Relaxed structures from a DFT study of a C vacancy near the interface of SiO2 on 4H-SiC(1-100)

They can include metastable forms and reference structures, such as a clean host or a free molecule. Learned potentials proposed many of the starting structures, and made any amorphous part.

A periodic cell (C79H4O69Si112, charge +4), relaxed in r2SCAN:
264
Lattice="12.3112 0 0 0 10.0772 0 -0.1149 0.7693 25.09" pbc="T T T"
Si 7.731 5.146 0.044
Si 4.571 5.282 0.144
C 4.66 7.209 0.148
C 1.57 7.193 0.229
H 3.07 10.051 0.164
Si 10.852 5.139 0.312
Si 1.543 5.3 0.302
C 10.87 7.032 0.362
C 9.211 4.559 1.046
C 6.169 4.665 1.002
Si 0.041 2.653 1.129
Si 6.173 2.725 1.099
Si 3.073 2.807 1.1
Si 9.34 7.748 1.1
Si 3.065 7.795 1.147
C 9.214 9.619 1.114
C 6.204 9.689 1.15
Si 9.231 2.698 1.174
C 0.054 4.537 1.165
C 3.096 4.696 1.179
Si 0.064 7.785 1.166
C 3.084 9.661 1.192
C 12.289 9.654 1.166
Si 5.877 7.919 1.272
Si 1.534 0.221 2.034
Si 4.6 0.269 2.032
C 1.579 2.106 2.019
C 7.689 2.099 2.041
C 10.778 2.083 2.027
C 4.616 2.155 1.981
Si 7.719 0.201 2.074
Si 10.768 0.183 2.056
C 9.186 7.111 2.842
Si 0.008 5.212 2.928
Si 6.142 5.231 2.854
Si 9.206 5.213 2.863
Si 3.078 5.267 2.94
C 0.005 7.115 2.918
C 6.153 7.139 2.885
C 3.077 7.16 2.923
Si 1.545 2.726 3.8
Si 4.609 2.738 3.791
Si 7.687 2.72 3.808
Si 10.769 2.712 3.8
C 1.542 4.615 3.829
C 4.623 4.625 3.792
C 7.676 4.614 3.767
C 10.749 4.604 3.776
Si 10.768 7.747 3.783
Si 1.528 7.767 3.823
Si 4.581 7.79 3.829
Si 7.694 7.767 3.796
C 7.699 9.644 3.825
C 10.757 9.632 3.818
C 1.527 9.654 3.812
C 4.618 9.673 3.8
Si -0.009 0.199 4.703
Si 3.065 0.213 4.699
Si 6.154 0.213 4.701
Si 9.235 0.2 4.716
C -0.005 2.097 4.686
C 3.077 2.105 4.686
C 6.148 2.103 4.677
C 9.231 2.095 4.696
Si 1.528 5.243 5.603
Si 4.613 5.245 5.576
Si 7.684 5.243 5.562
Si 10.752 5.236 5.564
C 1.53 7.136 5.6
C 4.614 7.142 5.584
C 7.69 7.136 5.561
C 10.753 7.128 5.562
Si 6.149 2.724 6.449
Si -0.014 2.72 6.462
Si 3.065 2.724 6.46
Si 9.232 2.72 6.472
C -0.029 4.609 6.477
C 3.073 4.613 6.485
C 6.147 4.612 6.453
C 9.224 4.608 6.463
Si -0.021 7.757 6.477
Si 3.067 7.763 6.488
Si 6.158 7.767 6.465
Si 9.226 7.76 6.466
C -0.014 9.643 6.481
C 3.067 9.649 6.476
C 9.234 9.647 6.486
C 6.155 9.653 6.47
C 1.516 2.093 7.346
C 4.611 2.098 7.322
C 7.689 2.098 7.345
C 10.771 2.097 7.382
Si 1.522 10.275 7.368
Si 4.61 10.28 7.351
Si 7.695 10.283 7.36
Si 10.771 10.274 7.383
Si 6.138 5.247 8.223
Si 9.222 5.246 8.24
C 6.163 7.137 8.234
C 9.225 7.135 8.246
Si -0.03 5.241 8.259
Si 3.068 5.242 8.272
C -0.027 7.128 8.268
C 3.076 7.133 8.271
Si 1.506 2.709 9.114
Si 4.604 2.727 9.072
Si 7.68 2.727 9.107
C 1.498 4.597 9.144
C 7.675 4.611 9.098
Si 4.637 7.753 9.14
Si 7.693 7.768 9.137
C 4.619 9.636 9.122
C 7.701 9.655 9.138
Si 10.786 2.719 9.158
C 4.624 4.614 9.165
C 10.735 4.605 9.204
Si 1.522 7.754 9.151
Si 10.743 7.753 9.167
C 1.519 9.64 9.151
C 10.776 9.642 9.168
C 3.067 2.062 9.92
C 6.129 2.092 9.957
C 9.216 2.089 10.018
Si 3.075 10.242 10.014
Si 6.15 10.285 9.996
Si 9.244 10.271 10.043
C 0.001 2.096 10.107
Si -0.003 10.266 10.088
Si 7.641 5.267 10.832
Si 1.494 5.246 10.914
C 1.524 7.132 10.932
C 4.678 7.141 10.93
C 7.692 7.152 10.924
Si 4.639 5.251 10.978
Si 10.759 5.254 10.994
C 10.716 7.137 10.979
Si 3.046 2.724 11.617
Si 6.048 2.713 11.689
Si 9.29 2.674 11.757
C 3.039 4.605 11.752
C 9.077 4.556 11.829
Si -0.022 7.749 11.825
Si 3.115 7.713 11.785
Si 6.19 7.819 11.839
C 3.094 9.587 11.795
C 6.161 9.712 11.773
C 9.246 9.693 11.834
Si 0.006 2.753 11.91
C -0.045 4.634 11.935
C 6.211 4.575 11.866
Si 9.189 7.812 11.874
C -0.005 9.614 11.883
C 4.526 2.112 12.608
C 1.633 2.037 12.678
C 7.579 2.134 12.678
C 10.743 2.062 12.735
Si 1.578 10.2 12.72
Si 4.604 10.295 12.676
Si 7.7 10.307 12.7
Si 10.792 10.259 12.818
O 8.722 4.899 13.168
O 3.287 6.946 13.236
O 12.212 7.081 13.316
Si 7.117 4.513 13.532
Si 2.989 5.36 13.473
O 6.405 7.482 13.454
O 8.981 7.523 13.494
Si 0.066 5.489 13.648
H 10.677 2.475 13.752
O 7.43 2.861 13.841
O 2.119 2.514 13.955
H 4.649 9.837 14.078
Si 3.761 2.795 14.164
O 1.559 5.247 14.195
O 1.745 9.668 14.228
O 7.65 9.697 14.2
O 4.003 4.419 14.331
Si 7.677 8.062 14.356
O 10.824 9.783 14.367
O 11.367 5.013 14.802
O 6.615 5.094 14.893
O 4.204 2.088 15.511
Si 1.767 8.966 15.696
O 2.798 7.708 15.787
O 7.661 7.774 15.934
Si 11.195 9.379 15.913
O 0.238 8.483 15.959
Si 11.318 4.656 16.396
Si 6.092 5.148 16.441
O 10.964 3.083 16.547
O 5.074 6.4 16.498
O 9.954 8.654 16.612
O 11.532 0.608 16.767
O 2.28 10.089 16.753
Si 3.981 7.508 16.898
Si 4.182 2.824 16.97
O 5.477 3.766 16.997
O 2.938 3.841 17.133
O 0.447 4.917 17.117
O 10.122 5.481 17.079
O 4.614 9.007 17.157
O 7.434 5.247 17.271
Si 8.506 8.332 17.255
Si 11.676 1.994 17.518
O 0.906 2.413 17.751
Si 3.564 10.132 17.761
Si 1.503 3.916 17.861
O 7.769 9.633 17.932
O 4.162 1.549 17.965
Si 8.807 5.528 18.021
O 3.263 7.074 18.288
O 8.66 7.133 18.366
O 11.018 1.98 18.988
O 8.909 4.35 19.151
O 3.117 9.583 19.219
O 1.723 4.338 19.402
Si 7.907 10.195 19.477
Si 3.19 8.008 19.613
O 7.821 1.779 19.743
O 9.434 9.718 19.763
Si 8.522 3.216 20.276
O 1.831 7.633 20.378
O 4.584 7.772 20.409
O 6.831 9.319 20.386
Si 11.218 2.079 20.591
O 11.411 8.048 20.637
Si 1.133 4.284 20.901
Si 10.449 9.332 20.938
O 9.839 2.759 21.106
O 0.156 2.995 21.057
Si 0.462 7.281 21.145
Si 6.022 8.067 21.064
O 0.297 5.666 21.157
O 6.876 6.671 21.158
O 11.364 10.648 21.205
O 7.713 4.153 21.387
O 2.408 4.113 21.94
Si 7.686 5.612 22.076
O 9.349 8.985 22.146
O 9.109 6.401 22.448
O 0.647 7.836 22.649
O 5.687 8.349 22.641
O 3.013 8.911 23.072
Si 9.331 7.796 23.203
Si 2.764 4.507 23.457
O 7.183 5.457 23.642
Si 1.478 8.783 23.617
Si 4.54 8.947 23.589
O 4.112 5.446 23.731
O 0.849 10.3 23.67
O 4.968 10.525 23.734
O 7.679 0.807 23.847
O 10.554 0.879 23.877
O 1.491 5.422 23.907
H 10.799 5.539 23.978
O 10.647 8.17 24.052
Si 12.056 1.049 24.525
Si 6.204 1.126 24.511
Si 9.114 1.203 24.542
O 2.917 3.276 24.556
O -0.03 2.667 24.739
O 6.04 2.735 24.722
O 9.079 2.819 24.765
O 8.209 7.662 24.804

A periodic cell (C79H4O69Si112, charge +1, net moment 1 μB), relaxed in r2SCAN:
264
Lattice="12.3112 0 0 0 10.0772 0 -0.1149 0.7693 25.09" pbc="T T T"
Si 7.622 5.196 0.227
Si 4.519 5.267 0.182
C 1.468 7.174 0.223
C 4.643 7.176 0.177
H 3.029 10.021 0.172
Si 10.735 5.134 0.332
Si 1.471 5.283 0.3
C 10.677 7.026 0.34
O 7.635 7.009 0.553
C 6.08 4.59 1.048
Si 12.282 2.644 1.148
Si 6.1 2.68 1.139
Si 3.017 2.776 1.109
C 9.133 4.568 1.128
Si 3.037 7.757 1.137
Si 9.159 2.693 1.216
C 12.284 4.535 1.163
C 3.026 4.672 1.184
Si 6.093 7.752 1.196
Si 9.187 7.751 1.21
Si 12.253 7.753 1.183
C 3.034 9.623 1.196
C 6.176 9.614 1.174
C 9.158 9.622 1.169
C 12.216 9.63 1.183
Si 1.484 0.189 2.042
Si 4.576 0.193 2.034
C 1.516 2.083 2.022
C 4.549 2.097 1.995
Si 7.655 0.187 2.112
Si 10.71 0.174 2.095
C 7.624 2.082 2.078
C 10.717 2.078 2.057
Si 6.092 5.209 2.909
Si 9.169 5.211 2.937
Si 12.269 5.198 2.947
C 3.035 7.135 2.923
C 6.107 7.11 2.93
C 9.184 7.111 2.943
C 12.266 7.1 2.939
Si 3.028 5.245 2.953
Si 1.498 2.704 3.816
Si 4.557 2.703 3.805
Si 7.64 2.703 3.845
Si 10.725 2.699 3.836
C 1.495 4.594 3.839
C 4.567 4.593 3.811
C 7.632 4.593 3.811
C 10.714 4.588 3.815
Si 1.493 7.746 3.832
Si 7.648 7.739 3.848
Si 10.735 7.735 3.845
Si 4.563 7.753 3.83
C 1.483 9.634 3.821
C 4.578 9.641 3.814
C 7.655 9.624 3.86
C 10.719 9.622 3.852
Si 3.027 0.186 4.711
Si 6.107 0.188 4.726
Si 12.266 0.185 4.729
C 3.028 2.08 4.7
C 6.098 2.08 4.697
C 9.188 2.079 4.723
C 12.266 2.082 4.707
Si 9.192 0.183 4.75
Si 1.489 5.226 5.623
Si 4.57 5.224 5.6
Si 7.646 5.225 5.606
Si 10.723 5.224 5.606
C 1.494 7.121 5.611
C 4.574 7.122 5.598
C 7.655 7.117 5.607
C 10.729 7.115 5.61
Si 3.026 2.705 6.481
Si 6.108 2.704 6.473
Si 9.196 2.706 6.505
Si 12.261 2.708 6.491
C 3.034 4.595 6.5
C 6.105 4.592 6.473
C 9.191 4.595 6.489
C 12.254 4.597 6.5
Si 3.036 7.743 6.503
Si 6.116 7.746 6.494
Si 9.196 7.745 6.509
Si 12.264 7.744 6.512
C 3.029 9.632 6.486
C 6.116 9.632 6.491
C 9.2 9.632 6.513
C 12.264 9.632 6.5
C 4.572 2.079 7.334
C 1.48 2.082 7.363
C 7.65 2.081 7.361
C 10.737 2.09 7.404
Si 1.49 10.265 7.387
Si 4.572 10.261 7.369
Si 7.657 10.265 7.387
Si 10.738 10.268 7.411
Si 6.108 5.226 8.249
Si 3.039 5.225 8.295
Si 9.197 5.231 8.277
Si 12.249 5.229 8.292
C 3.046 7.12 8.282
C 6.131 7.118 8.257
C 9.2 7.124 8.28
C 12.259 7.122 8.294
Si 1.473 2.702 9.14
Si 4.579 2.707 9.094
Si 7.651 2.71 9.135
C 7.643 4.598 9.106
C 4.583 9.619 9.132
Si 10.74 2.717 9.201
C 1.476 4.591 9.158
C 4.594 4.596 9.176
C 10.717 4.608 9.218
Si 1.499 7.747 9.167
Si 4.608 7.735 9.159
Si 7.664 7.751 9.169
Si 10.72 7.752 9.2
C 1.487 9.634 9.164
C 7.669 9.636 9.156
C 10.745 9.641 9.187
C 3.038 2.051 9.922
C 6.098 2.073 9.967
C 9.185 2.082 10.031
Si 3.046 10.231 10.022
Si 6.117 10.267 10.01
C -0.027 2.104 10.122
Si -0.035 10.278 10.101
Si 9.206 10.277 10.064
Si 1.473 5.241 10.931
Si 7.638 5.239 10.857
C 1.508 7.132 10.941
C 4.654 7.117 10.944
Si 4.638 5.224 10.996
Si 10.711 5.263 11.031
C 7.672 7.137 10.951
C 10.703 7.156 11.007
Si 3.025 2.704 11.623
Si 6.059 2.681 11.723
Si 9.201 2.69 11.806
C 3.023 4.593 11.755
C 9.115 4.565 11.779
Si 3.099 7.702 11.79
Si -0.037 7.775 11.821
C 3.064 9.573 11.804
C 6.129 9.678 11.775
Si -0.023 2.762 11.948
C 6.199 4.554 11.867
C -0.054 4.658 11.941
Si 6.165 7.805 11.85
Si 9.167 7.821 11.895
C -0.027 9.636 11.897
C 9.213 9.698 11.855
C 4.508 2.093 12.592
C 7.595 2.12 12.64
C 1.606 2.053 12.668
C 10.725 2.095 12.73
Si 1.562 10.225 12.708
Si 4.582 10.281 12.664
Si 7.639 10.333 12.69
Si 10.755 10.3 12.812
O 8.697 4.949 13.15
O 3.266 6.933 13.246
O 12.246 7.124 13.324
Si 7.155 4.453 13.532
Si 2.981 5.338 13.466
O 6.375 7.501 13.479
O 8.966 7.568 13.528
Si 0.075 5.526 13.627
H 10.651 2.488 13.755
O 7.302 2.84 13.893
O 2.127 2.525 13.966
Si 3.773 2.78 14.129
H 4.616 9.825 14.069
O 1.554 5.245 14.209
O 1.73 9.711 14.235
O 7.601 9.726 14.206
O 4.011 4.409 14.324
Si 7.648 8.097 14.358
O 10.828 9.849 14.389
O 11.361 5.144 14.81
O 6.677 5.137 14.878
O 4.244 2.08 15.481
Si 1.767 9.006 15.687
O 2.793 7.741 15.786
Si 11.192 9.425 15.917
O 7.648 7.828 15.956
O 0.241 8.537 15.986
O 11.061 3.102 16.384
Si 11.342 4.699 16.363
Si 6.133 5.182 16.395
O 5.107 6.438 16.439
O 9.962 8.67 16.612
Si 4.027 7.553 16.835
O 2.291 10.116 16.762
O 11.501 0.621 16.853
Si 4.22 2.858 16.902
O 5.503 3.808 16.968
O 2.965 3.873 17.019
O 0.461 4.945 17.127
O 10.136 5.43 17.132
O 4.649 9.064 17.07
O 7.435 5.284 17.3
Si 8.517 8.356 17.259
Si 11.714 2.071 17.444
O 0.958 2.436 17.699
Si 3.612 10.181 17.712
Si 1.562 3.941 17.794
O 4.183 1.607 17.933
Si 8.811 5.546 18.049
O 7.809 9.643 18.009
O 3.373 7.124 18.262
O 8.698 7.157 18.372
O 11.033 2.295 18.893
O 8.889 4.411 19.227
O 3.247 9.624 19.195
O 1.897 4.355 19.321
O 9.735 9.858 19.548
Si 8.141 10.23 19.515
Si 3.485 8.063 19.576
O 7.969 1.801 19.817
O 4.985 7.899 20.145
O 12.015 8.286 20.098
Si 8.614 3.261 20.364
Si 11.351 2.256 20.481
Si 10.939 9.439 20.54
O 2.324 7.609 20.579
O 7.215 9.346 20.573
Si 1.285 4.408 20.81
O 11.722 0.734 20.905
O 0.243 3.192 20.985
O 0.492 5.821 20.969
Si 0.777 7.414 20.983
O 9.972 2.806 21.131
Si 6.253 8.119 21.104
O 7.041 6.701 21.24
O 7.829 4.162 21.525
O 10.11 8.882 21.786
O 2.493 4.194 21.91
Si 7.907 5.67 22.14
O 9.409 6.344 22.219
O 0.627 7.957 22.497
O 5.619 8.346 22.589
Si 9.58 7.856 22.86
O 2.972 8.915 23.139
Si 2.754 4.52 23.467
Si 1.414 8.789 23.62
Si 4.515 8.905 23.619
O 7.415 5.7 23.725
O 0.79 10.31 23.688
O 4.105 5.431 23.758
O 4.951 10.485 23.754
O 7.645 0.789 23.863
O 10.486 0.86 23.881
O 1.461 5.424 23.888
H 10.661 5.469 24.019
O 10.687 8.152 24.041
O 2.863 3.271 24.548
Si 11.982 1.03 24.551
Si 6.174 1.078 24.561
Si 9.062 1.18 24.588
O -0.108 2.651 24.758
O 5.998 2.692 24.756
O 9.027 2.802 24.808

A periodic cell (C79H4O69Si112, charge +1, net moment 1 μB), relaxed in r2SCAN:
264
Lattice="12.3112 0 0 0 10.0772 0 -0.1149 0.7693 25.09" pbc="T T T"
Si 7.625 5.202 0.214
Si 4.527 5.271 0.175
C 1.488 7.19 0.202
C 4.659 7.181 0.172
H 3.044 10.033 0.17
Si 10.736 5.149 0.347
Si 1.479 5.296 0.291
C 10.634 7.03 0.326
O 7.656 7.015 0.547
C 6.086 4.594 1.043
Si 6.11 2.684 1.135
Si 12.287 2.656 1.146
Si 3.023 2.783 1.106
C 9.134 4.564 1.116
Si 3.051 7.766 1.132
Si 12.246 7.772 1.123
Si 9.166 2.686 1.205
C 12.289 4.549 1.156
C 3.03 4.68 1.177
Si 9.184 7.745 1.244
Si 6.107 7.756 1.194
C 3.044 9.632 1.192
C 6.188 9.618 1.173
C 9.17 9.613 1.175
C 12.227 9.647 1.174
Si 1.492 0.197 2.037
Si 4.586 0.199 2.031
C 1.521 2.092 2.017
C 4.557 2.103 1.99
Si 7.665 0.187 2.111
Si 10.719 0.178 2.092
C 7.633 2.083 2.075
C 10.724 2.084 2.054
Si 6.093 5.212 2.905
Si 9.167 5.211 2.936
Si 12.268 5.208 2.939
Si 3.03 5.251 2.947
C 3.036 7.141 2.915
C 6.109 7.113 2.928
C 12.253 7.11 2.899
C 9.172 7.109 2.967
Si 1.5 2.711 3.812
Si 4.559 2.707 3.801
Si 7.643 2.703 3.842
Si 10.728 2.703 3.832
C 1.494 4.602 3.832
C 4.567 4.597 3.806
C 7.631 4.593 3.809
C 10.716 4.592 3.81
Si 10.734 7.738 3.838
Si 1.486 7.752 3.811
Si 4.563 7.757 3.825
C 1.485 9.639 3.813
C 4.58 9.645 3.811
C 10.723 9.625 3.848
Si 7.642 7.742 3.859
C 7.657 9.626 3.861
Si 3.028 0.189 4.706
Si 6.109 0.191 4.724
Si 9.195 0.185 4.748
Si 12.268 0.189 4.726
C 3.029 2.084 4.695
C 6.099 2.082 4.694
C 9.191 2.082 4.72
C 12.268 2.085 4.703
Si 1.488 5.229 5.617
Si 4.569 5.227 5.596
Si 7.644 5.226 5.604
Si 10.723 5.226 5.602
C 1.489 7.125 5.595
C 4.572 7.124 5.593
C 7.651 7.118 5.613
C 10.73 7.118 5.605
Si 3.025 2.708 6.477
Si 6.108 2.706 6.471
Si 9.197 2.708 6.503
Si 12.261 2.71 6.488
C 3.033 4.598 6.495
C 6.103 4.594 6.47
C 9.191 4.597 6.486
C 12.254 4.599 6.496
Si 3.032 7.745 6.495
Si 6.113 7.748 6.495
Si 9.196 7.746 6.507
Si 12.264 7.746 6.507
C 3.028 9.634 6.481
C 6.115 9.634 6.489
C 9.201 9.634 6.511
C 12.265 9.634 6.497
C 4.571 2.081 7.331
C 1.48 2.083 7.36
C 7.65 2.083 7.358
C 10.737 2.091 7.401
Si 1.489 10.266 7.385
Si 4.571 10.263 7.366
Si 7.657 10.266 7.385
Si 10.739 10.27 7.409
Si 6.106 5.227 8.247
Si 3.036 5.226 8.292
Si 9.196 5.231 8.275
Si 12.248 5.23 8.289
C 3.042 7.121 8.276
C 6.128 7.119 8.257
C 9.199 7.124 8.277
C 12.258 7.123 8.289
Si 1.472 2.702 9.138
Si 4.577 2.708 9.091
Si 7.65 2.71 9.133
C 7.642 4.598 9.102
C 4.581 9.619 9.129
Si 10.74 2.717 9.198
C 1.473 4.592 9.156
C 4.592 4.597 9.173
C 10.716 4.609 9.216
Si 1.496 7.747 9.165
Si 4.604 7.735 9.157
Si 7.662 7.752 9.167
Si 10.719 7.752 9.198
C 1.486 9.634 9.162
C 7.668 9.636 9.154
C 10.745 9.641 9.185
C 3.036 2.051 9.92
C 6.096 2.074 9.964
C 9.184 2.082 10.028
Si 3.045 10.231 10.021
Si 6.115 10.267 10.007
C -0.028 2.103 10.12
Si -0.036 10.276 10.101
Si 9.205 10.276 10.062
Si 1.47 5.24 10.931
Si 7.636 5.239 10.854
C 1.504 7.131 10.94
C 4.65 7.117 10.941
C 7.67 7.137 10.948
Si 4.635 5.224 10.994
Si 10.709 5.262 11.029
C 10.701 7.155 11.004
Si 3.023 2.704 11.622
Si 6.057 2.68 11.721
Si 9.199 2.688 11.803
C 3.02 4.593 11.754
C 9.113 4.564 11.776
Si 3.096 7.702 11.789
Si -0.041 7.771 11.824
Si 6.162 7.805 11.847
C 3.062 9.573 11.802
C 6.127 9.678 11.772
Si -0.026 2.76 11.946
C 6.197 4.554 11.864
C 12.254 4.656 11.941
Si 9.165 7.82 11.893
C -0.03 9.633 11.898
C 9.212 9.697 11.853
C 4.505 2.093 12.591
C 7.593 2.119 12.637
C 1.603 2.052 12.665
C 10.722 2.094 12.729
Si 1.561 10.224 12.707
Si 4.58 10.28 12.662
Si 7.637 10.331 12.688
Si 10.753 10.299 12.813
O 8.695 4.948 13.147
O 3.263 6.933 13.245
O 12.233 7.115 13.326
Si 7.154 4.452 13.53
Si 2.977 5.338 13.466
O 6.373 7.5 13.476
O 8.963 7.566 13.525
Si 0.068 5.517 13.632
H 10.649 2.488 13.753
O 7.3 2.839 13.89
O 2.123 2.525 13.963
Si 3.769 2.779 14.129
H 4.615 9.824 14.066
O 1.55 5.245 14.209
O 1.732 9.71 14.234
O 7.598 9.724 14.203
O 4.006 4.409 14.324
Si 7.645 8.095 14.357
O 10.825 9.847 14.39
O 11.36 5.118 14.817
O 6.674 5.134 14.875
O 4.235 2.08 15.481
Si 1.767 9.006 15.686
O 2.791 7.74 15.786
Si 11.188 9.417 15.917
O 7.645 7.824 15.954
O 0.242 8.537 15.983
O 11.033 3.091 16.425
Si 11.33 4.684 16.375
Si 6.129 5.18 16.391
O 5.106 6.437 16.43
O 9.965 8.646 16.606
Si 4.028 7.552 16.831
O 2.291 10.114 16.762
O 11.481 0.609 16.863
Si 4.213 2.856 16.903
O 5.494 3.81 16.964
O 2.954 3.864 17.031
O 0.451 4.93 17.133
O 10.128 5.427 17.14
O 4.65 9.063 17.065
O 7.431 5.278 17.297
Si 8.519 8.345 17.257
Si 11.697 2.052 17.472
O 0.945 2.418 17.7
Si 3.613 10.179 17.71
Si 1.547 3.922 17.8
O 4.184 1.604 17.933
O 7.828 9.638 18.007
Si 8.801 5.538 18.057
O 3.383 7.122 18.263
O 8.691 7.15 18.375
O 11.039 2.248 18.934
O 8.87 4.407 19.237
O 3.252 9.62 19.194
O 1.868 4.324 19.333
Si 8.144 10.222 19.518
Si 3.512 8.063 19.573
O 9.733 9.854 19.591
O 7.953 1.79 19.796
O 5.01 7.905 20.136
O 12.094 8.336 20.073
Si 8.566 3.25 20.365
Si 11.31 2.239 20.532
O 2.376 7.599 20.602
O 7.215 9.35 20.572
Si 10.932 9.397 20.574
Si 1.263 4.397 20.822
O 11.647 0.719 21.009
O 0.198 3.201 21.02
O 0.52 5.844 20.971
Si 0.823 7.438 20.97
O 9.924 2.812 21.146
Si 6.275 8.116 21.1
O 7.041 6.692 21.225
O 7.713 4.113 21.502
O 10.123 8.62 21.72
O 2.479 4.178 21.913
Si 7.857 5.622 22.119
O 9.388 6.13 22.153
O 0.669 8.03 22.483
Si 10.402 7.312 22.635
O 5.652 8.341 22.592
O 3.015 8.942 23.125
Si 2.754 4.52 23.463
Si 1.471 8.834 23.62
Si 4.554 8.912 23.616
O 7.401 5.726 23.714
O 0.83 10.344 23.7
O 4.979 10.492 23.748
O 4.106 5.433 23.751
O 7.663 0.772 23.863
O 10.516 0.844 23.876
O 1.463 5.432 23.881
H 10.693 5.516 24.014
O 10.154 8.142 24.06
Si 12.001 1.056 24.548
O 2.865 3.274 24.547
Si 6.2 1.082 24.559
Si 9.084 1.15 24.582
O -0.104 2.676 24.749
O 6.018 2.696 24.752
O 9.047 2.776 24.806
